Simulation summary

CeTeCl [P4/nmm] was studied in LDA, where its net magnetic moment equals 0.33 μB/atom. Within PBEsol, a RuCo2Ni(11-20) slab [P-6m2] (5.1 Å slab) is found to have a net magnetic moment of 1.07 μB/atom. Within PBEsol, a Nd2CN2O2(11-20) slab [P-3m1] (3.8 Å slab) is found to have a net magnetic moment of 0.86 μB/atom. Within HISS, a FeCN2(11-20) slab [P63/mmc] (7.6 Å slab) (remark: not the ground state) is found to have a net magnetic moment of 1.00 μB/atom. LiCrGe2O6 [C2/c] was studied in PBEsol+U, where its net magnetic moment equals 0.30 μB/atom. Within rVV10, a sheet of NpO2F2 [R-3m] (3 layers) is found to have a net magnetic moment of 0.20 μB/atom. a Cu2MnSiS4(100) slab [I-42m] (13.2 Å slab) was studied in HISS, where its net magnetic moment equals 0.62 μB/atom. Within PBEsol, a (110) slab of VRu (around 8 angstroms thick, outermost ruthenium swapped out for manganese) (remark: doubtful) is found to have a net magnetic moment of 0.06 μB/atom. Ru4Co4Si3Ge [Pm] was studied in LDA, where its net magnetic moment equals 0.10 μB/atom. CrTi2Te4 [C2/m] was studied in TASK, where its net magnetic moment equals 0.86 μB/atom. CoNi2Cu [I4/mmm] was studied in PBEsol+SOC, where its net magnetic moment equals 0.69 μB/atom. a Ti3IrCo2(10-10) slab [P-3m1] (3.7 Å slab) was studied in PBEsol, where its net magnetic moment equals 0.00 μB/atom. Within HSE06, Fe5Ga [C2/m] is found to have a net magnetic moment of 2.35 μB/atom. Within r2SCAN, a Co4PdNi3(010) slab [C2/m] (6.3 Å slab) is found to have a net magnetic moment of 1.30 μB/atom. Within rVV10, Mn2GeI6 [P-31m] (remark: not the ground state) is found to have a net magnetic moment of 1.11 μB/atom. Within GAM, a (101) slab of Sr3Co2O4Cl2 (around 8 angstroms thick, outermost cobalt swapped out for nickel) is found to have a net magnetic moment of 0.34 μB/atom.